First-principles data

compound  symmetry  theory  result
TcAcO4Br  C2/m  DFT (r2SCAN)  Tc–O nearest-neighbor distance 1.72 Å; Ac–O nearest-neighbor distance 2.53 Å; Ac–Br nearest-neighbor distance 3.12 Å
InPt2Sc3  P4/mmm  DFT (r2SCAN)  Sc–Pt nearest-neighbor distance 2.81 Å; Sc–In nearest-neighbor distance 3.14 Å
InAgYCa  F-43m  DFT (r2SCAN)  Ca–Ag nearest-neighbor distance 3.22 Å; Ca–In nearest-neighbor distance 3.22 Å; Y–Ag nearest-neighbor distance 3.22 Å
InSc4C2Sb  P-6m2  DFT (r2SCAN)  Sc–C nearest-neighbor distance 2.28 Å; Sc–Sb nearest-neighbor distance 3.10 Å; Sc–In nearest-neighbor distance 3.21 Å
MnNa2F4  Pbam  r2SCAN+U  Mn–F nearest-neighbor distance 2.08 Å; Na–F nearest-neighbor distance 2.28 Å
UBiBa2Se6  P21/c  r2SCAN+rVV10  U–Se nearest-neighbor distance 2.72 Å; Bi–Se nearest-neighbor distance 2.87 Å; Ba–Se nearest-neighbor distance 3.25 Å
Zn4Ca2Ba  Immm  DFT (r2SCAN)  NN Zn–Zn separation 2.56 Å; Ca–Zn nearest-neighbor distance 3.14 Å; Ba–Zn nearest-neighbor distance 3.45 Å
AuScSi  P-6m2  DFT (r2SCAN)  Au–Si nearest-neighbor distance 2.50 Å; Sc–Si nearest-neighbor distance 2.81 Å; Sc–Au nearest-neighbor distance 2.85 Å
AgCu2O4  I41/a  DFT (r2SCAN)  Cu–O nearest-neighbor distance 1.84 Å; Ag–O nearest-neighbor distance 2.10 Å
NiCuTl2Cl6  I4/mmm  r2SCAN+U  Cu–Cl nearest-neighbor distance 2.30 Å; Ni–Cl nearest-neighbor distance 2.31 Å; Tl–Cl nearest-neighbor distance 3.38 Å
Rb2AuCdO  P21/m  r2SCAN+rVV10  Cd–O nearest-neighbor distance 2.09 Å; Rb–O nearest-neighbor distance 2.68 Å; Au–Cd nearest-neighbor distance 2.69 Å
PuNaCsCl6  P-31c  r2SCAN+rVV10  Pu–Cl nearest-neighbor distance 2.60 Å; Na–Cl nearest-neighbor distance 2.76 Å; Cs–Cl nearest-neighbor distance 3.43 Å
Na2U3S8  C2/m  r2SCAN+rVV10  U–S nearest-neighbor distance 2.59 Å; Na–S nearest-neighbor distance 2.87 Å
Sn3Rh2Sr2  C2/m  DFT (r2SCAN)  Rh–Sn nearest-neighbor distance 2.69 Å; Sr–Rh nearest-neighbor distance 3.11 Å
La2Pt3ZnSn4  P-4m2  DFT (r2SCAN)  Pt–Sn nearest-neighbor distance 2.62 Å; Zn–Sn nearest-neighbor distance 2.70 Å; La–Sn nearest-neighbor distance 3.45 Å
Pt9PdV2  P4/mmm  DFT (r2SCAN)  V–Pt nearest-neighbor distance 2.66 Å; NN Pt–Pt separation 2.73 Å; Pd–Pt nearest-neighbor distance 2.75 Å